DFT results

r2SCAN+rVV10//rev-vdW-DF2 run on reaction Rh(PF3)* → Rh* + PF3* on Rh(111) precovered with 3.0 PF3 per nm², surface cell area 1.01 nm² (remark: the same calculation in rev-vdW-DF2 missed its lab check on clean surfaces' barriers; the layer rearranges into a higher form than its reference, and a lower one may exist; no saddle, and the path may rise further; the slab's lower magnetic state isn't used) finished: top of the proposed energy profile, referenced to the adsorbed reactant = 0.27 eV, maximum of the proposed path's energy profile (separately adsorbed products set to zero) = 0.42 eV
transition-state theory on r2SCAN+rVV10 run on amorphous GeS2, reaction Ge-S + H2O → Ge-OH + H-S of one molecule with one Ge-S bond, at one 2.26 Å bond picked as typical, with the attacked Ge bonded to 4 S, and the leaving S to 2 Ge at an angle of 82° to the bond (remark: not checked against measurements; a learned potential made the glass; no tunnelling or back reaction) finished: base-10 logarithm of the ZPE-inclusive rate prefactor in s⁻¹ at 900 °C = 11.9
optB88-vdW//r2SCAN+rVV10 run on amorphous Al2O3 slab with a coverage of 7.2 OH nm⁻², holding the O-Ru(PhEt)(Et-chd·H)* complex from addition of Ru(PhEt)(Et-chd) to O-H*, reaction Ru(PhEt)(Et-chd·H)* + H2 → Ru(Et-chd·H)(H2)* + PhEt (with further changes of bonds), 1.11 nm² supercell (remark: not checked against measurements; a higher saddle may lie on the way; a lower path may exist; one patch of a glass that a learned potential made; the slab has a lower form) finished: activation barrier from the adsorbed state = 0.30 eV, ETS − E(separated reactants) = 0.14 eV
LDA on r2SCAN+rVV10 geometries run on freestanding (001)-oriented monoclinic HfO2 (P21/c) thin film with a thickness of 6 cation layers, 2×1 cell, bare, doped with 2 Gd for Hf and 1 O vacancy per 53 Å² cell, dopants in the outermost cation layer (remark: the same calculation in r2SCAN+rVV10 missed its lab check; includes a lasting rearrangement of the host; the doped film is only metastable with the dopants in the middle) finished: segregation energy relative to the film center (negative if favorable) = -1.286 eV per Gd
DFT (r2SCAN) run on monoclinic HfO2(010) sandwiched between TiN(001) electrodes with an excess of 3.7 O atoms/nm², O atom (bonded to 1 Al at 1.87 Å, 2 Hf at 2.08 to 2.56 Å and 1 Ti at 2.08 Å; bonded to the added Al; 2.0 Å into the monoclinic HfO2(010) from the electrode's outer plane) at Al on N's site (2.4 Å into the monoclinic HfO2(010) from the electrode's outer plane) in a stack (remark: one small model of the interface; includes a wider rearrangement of the stack; atoms move off their sites) finished: ground-state Bader charge of O = -1.49 e, on-site electron population difference, core-hole state minus ground state, in bands within ~1 eV of EF = -0.01
r2SCAN on r2SCAN+rVV10 geometries run on a-SiO2 with OH:Si = 1:6 (Si36O75H6 cell), one CO molecule, closest guest–host pair C···O at 2.47 Å, in one cell's bottleneck, bounded by a ring of 6 Si plus 6 O and centred 1.93 Å from the nearest atom of the glass without the guest (remark: not checked against measurements; the glass is a bond-switching model) finished: permeation barrier (highest point on the lowest-barrier path through the glass, relative to the free gas) = 1.60 eV, migration energy Em (deepest site to the peak of the lowest-barrier path across the glass) = 1.71 eV
DFT (PBEsol) run on H at the Σ17 (410) symmetric tilt grain boundary ([001] tilt axis) in fcc Cu, A = 0.79 nm² per solute (remark: only its sign in r2SCAN was checked against measurements) finished: change in ideal work of separation per segregant atom, Rice-Wang thermodynamic model, segregant at its most favourable site on either fracture surface (negative if embrittling) = -0.37 eV
ωB97M-V/C-PCM//B3LYP-D4 with no outer waters and a literature proton hydration energy run on [Ru(NH2OH)(H2O)5]2+ = [Ru(NH2OH)(OH)(H2O)4]+ + H+ (aqueous), ligand, in any protonation state: hydroxylamine (remark: the same calculation in ωB97M-V/SMD missed its lab check) finished: acid dissociation constant (pKa) at 25 °C = 4.6
a mean-field microkinetic model on RPBE//rev-vdW-DF2 (worse than guessing on published processes) run on three-step thermal Mo ALD on Mo(110) (molybdocene dihydride, then O2, then NH3), doses: 10 Pa for 2 s then 100 Pa for 10 s then 100 Pa for 10 s, with 5 s purges (remark: this model missed its lab check; the model has no sink for the precursor's carbon, so any that stays limits growth; saturation is unsure, as dense layers rebuild the surface; self-limited growth) finished: net GPC (Mo, 300 °C) = 1.3 atoms/nm², net GPC (Mo, 400 °C) = 1.3 atoms/nm²
r2SCAN+rVV10 run on SiH2(NHtBu)2 adsorbed on TiN(111), with a full layer of O in the places of the next N, and H on one O in three, coverage 0.62 per nm², intact (remark: an idealized termination) finished: shortest donor-H-to-acceptor distance in O-H···N hydrogen bonds from the surface = 1.66 angstrom, largest change in Si-N bond length on adsorption = 0.055 angstrom, largest change in C-N bond length on adsorption = 0.033 angstrom, largest adsorption-induced change in C-C bond length = 0.010 angstrom
r2SCAN+SOC run on BaAu2Sn2 [P4/nmm], r2SCAN-optimized geometry finished: ρ₀λ product along a (constant mean free path approximation) = 13.2 ×10⁻¹⁶ Ω m², (ρ₀λ)_c, constant mean free path = 35.2 ×10⁻¹⁶ Ω m², ρ·λ (constant-MFP model, with ρ taken as 3/Tr σ) = 16.7 ×10⁻¹⁶ Ω m²
HSE06-D3(BJ)//r2SCAN+rVV10 run on α-cristobalite SiO2(101) slab terminated by 4.9 single Si–OH groups per nm² of surface, etch step (*O)3Si(SH) + HF(g) + H2O(g) → (*O)2SiF(SH) + *OH + H2O(g) (HF breaking the Si-O back bond, with H2O as the proton's relay), 1.63 nm² surface cell (remark: not checked against measurements; a better way to the gas may need less) finished: desorption energy E_des of the volatile product = 0.50 eV
r2SCAN+rVV10//rev-vdW-DF2 run on α-B2O3 [P3121] (remark: not checked against measurements; has imaginary modes) finished: ΔEf (from α-boron and O₂ gas) = -2.6 eV atom⁻¹
DD-RSH-CAM run on wurtzite AlN [P63mc], interstitial Ru (remark: a lower state may be missing; less sure for a partly filled d or f shell; this method missed its lab check) finished: acceptor ionization energy (0/-1) = 5.17 eV, trap depth Ec − Et (0/-1) = 1.23 eV
hybrid DFT (HSE06) run on hexagonal La2O3 [P-3m1], fluorine incorporated on the oxygen sublattice (F_O), lowest-energy configuration for each charge state (remark: unreliable, as a carrier is only weakly bound; not checked against measurements) finished: linear strain dependence of the formation energy under in-plane biaxial tension on (001), defect charge -1, Fermi level pinned at the valence band edge = -134 meV/%, strain sensitivity of the defect formation energy under [100] uniaxial tensile stress, signed minimum over orientations (q = -1, Fermi level at VBM) = -24 meV/%, maximum strain derivative of the defect formation energy over orientations, uniaxial tension along [100], charge state -1, Fermi level at the VBM = -22 meV/%
rev-vdW-DF2 run on PO(a) → O(a) + P(a) dissociation step on the Si-terminated NbSi2(10-12) facet finished: dTS(O-P), breaking bond = 2.25 angstrom, magnitude of the imaginary frequency at the transition state in the rigid-slab approximation = 184 cm⁻¹, net atomic Bader charges summed over the adsorbate in the transition state = -1.83 e, ZPE(TS) − ZPE(reactant state) = -0.02 eV